OH-terminated amorphous HfO2 (6.7 groups/nm²) bearing Ru(dmbd)(CO)2* formed from Ru(dmbd)(CO)3 by CO elimination, reaction Ru(dmbd)(CO)2* + H2 → Ru(dmbd)(CO)2(H2) (which leaves the surface), 1.19 nm² slab cell, gas phase at 10 Pa by transition-state theory on HSE06-D3(BJ)//r²SCAN+rVV10 (remark: not checked against measurements; one patch of a glass that a learned potential made; the precursor's own reaction is doubtful) => common logarithm of the net per-site reaction rate in s⁻¹ at 150 °C, competition from other reactions ignored -3.1, common logarithm of the net per-site reaction rate in s⁻¹ at 250 °C, competition from other reactions ignored -1.7, common logarithm of the net per-site reaction rate in s⁻¹ at 350 °C, competition from other reactions ignored -0.7, common logarithm of the net per-site reaction rate in s⁻¹ at 450 °C, competition from other reactions ignored 0.0
bare Mo(110) slab, AlCl3 adsorbed on a full inhibitor layer of butanethiol (bound by BuSH → C4H9S* + ½ H2; 5.9 per nm²), less one molecule per cell,, 1.54 nm² slab cell, gas phase at 10 Pa by transition-state theory on rev-vdW-DF2//r²SCAN+rVV10 (remark: not checked against measurements; it binds more strongly between the inhibitors; with estimated vibrations) => log10 of the equilibrium fractional coverage by the intact molecule at 250 °C, ignoring reactions -8.9
bare W(110) slab, dicarbonyl(methylcyclopentadienyl)(nitrosyl)molybdenum adsorbed on a full inhibitor layer of butanethiol (bound by BuSH → C4H9S* + ½ H2; 6.1 per nm²), less one molecule per cell,, 1.48 nm² slab cell, gas phase at 10 Pa by transition-state theory on optB88-vdW//r²SCAN+rVV10 (remark: not checked against measurements; it binds more strongly between the inhibitors; the reference layer relaxed to a lower form; with estimated vibrations) => log10 of the equilibrium fractional coverage by the intact molecule at 250 °C, ignoring reactions -6.7
bare Cu(111), reaction HfI4 → HfI3* + I* at a full inhibitor layer of acetic acid (bound by AcOH → C2H3O2* + ½ H2; 6.7 per nm²), less one molecule per cell,, 1.48 nm² cell, gas at 10 Pa by transition-state theory on rev-vdW-DF2//r²SCAN+rVV10 (remark: not checked against measurements; from a constrained structure, not a true saddle; the inhibitors move aside, over an unknown barrier; the top may be a constrained point on the way into the layer; with estimated vibrations) => common logarithm of the net per-site reaction rate in s⁻¹ at 150 °C, competition from other reactions ignored -4.7, common logarithm of the net per-site reaction rate in s⁻¹ at 250 °C, competition from other reactions ignored -4.0, common logarithm of the net per-site reaction rate in s⁻¹ at 350 °C, competition from other reactions ignored -3.5
Si0.5Ge0.5(100)-(2×1), with one H on each dimer atom, (cyclopentadienyl)tris(dimethylamido)hafnium adsorbed, 1.22 nm² cell by r²SCAN+rVV10 (remark: one random arrangement of the alloy) => μ_cell(after adsorption) − μ_cell(before adsorption), positive for the positive end outward 0.17 e Å, zero-point energy correction to the adsorption energy 0.02 eV, harmonic adsorption entropy at 250 °C and 1 bar -212 J/(mol K)
methylated a-SiO2 (SiOCH model) with 2.8 Si-CH3 and 1.4 OH per nm², reaction OH* + PhPO3H2 → C6H6O3P* + H2O (PhPO3H2 = phenylphosphonic acid), 1.45 nm² slab cell, gas phase at 10 Pa by transition-state theory on HSE06-D3(BJ)//r²SCAN+rVV10 (remark: r2SCAN+rVV10 missed its lab check on sticking probabilities; a higher saddle may lie on the way; one patch of a glass that a learned potential made; the slab may have a lower form) => Arrhenius activation energy at 250 °C, relative to the adsorbed state 1.08 eV, log10 k_fwd (k_fwd in s⁻¹, adsorbed reactant) at 250 °C 2.0, log10 of the reverse rate constant in s⁻¹ at 250 °C 6.9, base-10 logarithm of the reactive sticking coefficient, 250 °C -3.2
wz-CoO(0001) with 5.7 bridging OH nm⁻², as a model of the native oxide on cobalt, reaction O-H* + HfCl4 → O-HfCl3* + HCl at a full inhibitor layer of (dimethylamino)trimethylsilane (bound by SiMe3(NMe2) + H* → SiC3H9* + C2H7N; 2.8 per nm²), 1.40 nm² slab cell, gas phase at 10 Pa by transition-state theory on r²SCAN+rVV10 (remark: not checked against measurements; from a constrained structure, not a true saddle; other bonds change too; the inhibitors move aside, over an unknown barrier; the top may be a constrained point on the way into the layer; with estimated vibrations) => common logarithm of the net per-site reaction rate in s⁻¹ at 150 °C, competition from other reactions ignored -14.9, common logarithm of the net per-site reaction rate in s⁻¹ at 250 °C, competition from other reactions ignored -12.5, common logarithm of the net per-site reaction rate in s⁻¹ at 350 °C, competition from other reactions ignored -10.8
pair of bare Co(0001) and, as its reference, amorphous SiO2 with 4.1 OH/nm², initial uptake of tetraisopropoxohafnium with no inhibitor, precursor pressure of 10 Pa by transition-state theory on rev-vdW-DF2//r²SCAN+rVV10 (no better than guessing on published processes) (remark: this method missed its lab check on sticking probabilities; first steps on ideal surfaces, not a film's selectivity; one patch of a glass that a learned potential made; the slab has a lower form; this approach missed its lab check on selectivity; uptake on Co(0001) may be too high) => log10 of the uptake rate ratio of Co(0001) to SiO2 at 150 °C 0.0, log10 of the uptake rate ratio of Co(0001) to SiO2 at 250 °C 0.0, log10 of the uptake rate ratio of Co(0001) to SiO2 at 350 °C 0.1
bare Ir(111) slab, reaction Ru(tmm)(CO)3 → C7H5O3Ru* + H* (by C-H scission; Ru(tmm)(CO)3 = tricarbonyl(trimethylenemethane)ruthenium) at a full inhibitor layer of (dimethylamino)trimethylsilane (bound by SiMe3(NMe2) → SiC5H14N* + ½ H2; 1.9 per nm²), 1.59 nm² of surface per supercell by r²SCAN+rVV10 (remark: not checked against measurements; the inhibitors move aside, over an unknown barrier) => reaction energy from the separated reactants to the adsorbed products -1.05 eV
bare Ru(0001) slab, reaction Ru(tmm)(CO)3 → Ru(tmm)(CO)2* + CO* (Ru(tmm)(CO)3 = tricarbonyl(trimethylenemethane)ruthenium) at a full inhibitor layer of acetone (bound by acetone → C3H5O* + ½ H2; 4.4 per nm²), 1.57 nm² slab cell, gas phase at 10 Pa by transition-state theory on r²SCAN+rVV10 (remark: not checked against measurements; from a constrained structure, not a true saddle; the inhibitors move aside, over an unknown barrier; the top may be a constrained point on the way into the layer; with estimated vibrations) => common logarithm of the net per-site reaction rate in s⁻¹ at 150 °C, competition from other reactions ignored 2.2, common logarithm of the net per-site reaction rate in s⁻¹ at 250 °C, competition from other reactions ignored 1.6, common logarithm of the net per-site reaction rate in s⁻¹ at 350 °C, competition from other reactions ignored 1.3
bare TiN(100), reaction [C6H9]* + RuO4 → [C6H9]O2RuO2* at a full inhibitor layer of 1-hexyne (bound by BuCCH → C6H9* + ½ H2; 5.6 per nm²), less one molecule per cell,, 1.78 nm² cell by rev-vdW-DF2//r²SCAN+rVV10 (remark: not checked against measurements; its electronic state is in doubt; other bonds change too) => reaction energy from the separated reactants to the adsorbed products -4.03 eV
amorphous Ta2O5 with 4.7 OH/nm², H2 adsorbed on a full inhibitor layer of ethanol (bound by EtOH + OH* → C2H5O* + H2O; 4.7 per nm²), 1.27 nm² of surface per supercell by r²SCAN+rVV10 (remark: this method missed its lab check on layers' densities and losses; one patch of a glass that a learned potential made; the slab has a lower form) => adsorption energy of the intact molecule, negative when bound -0.09 eV
amorphous Al2O3 with 7.2 OH/nm², reaction O-[C4H12NSi]* + WF6 → O-WF5* + [C4H12NSi]F at a full inhibitor layer of bis(dimethylamino)dimethylsilane (bound by SiMe2(NMe2)2 + H* → SiC4H12N* + C2H7N; 1.8 per nm²), 1.11 nm² slab cell, gas phase at 10 Pa by transition-state theory on rev-vdW-DF2//r²SCAN+rVV10 (remark: not checked against measurements; an unconfirmed saddle; one patch of a glass that a learned potential made; the slab has a lower form; with estimated vibrations) => common logarithm of the net per-site reaction rate in s⁻¹ at 400 °C, competition from other reactions ignored -9.8, common logarithm of the net per-site reaction rate in s⁻¹ at 550 °C, competition from other reactions ignored -8.1
bare TiC(100) slab, reaction Ru(EtCp)2 → C14H17Ru* + H* (by C-H scission; Ru(EtCp)2 = bis(ethylcyclopentadienyl)ruthenium) at a full inhibitor layer of butanethiol (bound by BuSH → C4H9S* + H*; 2.5 per nm²), less one molecule per cell,, 1.21 nm² of surface per supercell by r²SCAN+rVV10 (remark: not checked against measurements) => reaction energy from the separated reactants to the adsorbed products 0.02 eV
(110)-oriented silicon terminated with one hydrogen per topmost surface atom, reaction Si-H* + MoCl5 → Si-MoCl4* + HCl, 1.25 nm² slab cell, gas phase at 10 Pa by transition-state theory on HSE06-D3(BJ)//r²SCAN+rVV10 (remark: r2SCAN+rVV10 missed its lab check on sticking probabilities; a spin crossing wasn't calculated; its electronic state is in doubt) => common logarithm of the net per-site reaction rate in s⁻¹ at 150 °C, competition from other reactions ignored -1.1, common logarithm of the net per-site reaction rate in s⁻¹ at 250 °C, competition from other reactions ignored -0.3, common logarithm of the net per-site reaction rate in s⁻¹ at 350 °C, competition from other reactions ignored 0.2, common logarithm of the net per-site reaction rate in s⁻¹ at 450 °C, competition from other reactions ignored 0.6
β-Si3N4(0001) with 6.0 OH and 6.0 NH per nm², carrying the product of O-H* + Mo(PhEt)2 → O-Mo(PhEt)(PhEt·H)*, reaction Mo(PhEt)(PhEt·H)* + H2 → MoH(PhEt)(PhEt·H)* + H* (with that H on an atom that held the fragment), 1.50 nm² slab cell, gas phase at 10 Pa by transition-state theory on HSE06-D3(BJ)//r²SCAN+rVV10 (remark: not checked against measurements; a lower path may exist; the reference surface relaxed to a lower form; the slab has a lower form; the surface rearranged as it relaxed) => Arrhenius activation energy at 250 °C, relative to the adsorbed state 0.97 eV, log10 k_fwd (k_fwd in s⁻¹, adsorbed reactant) at 250 °C 1.5, log10 of the one-way (forward) rate per site in s⁻¹ at 250 °C, with no reverse reaction -6.1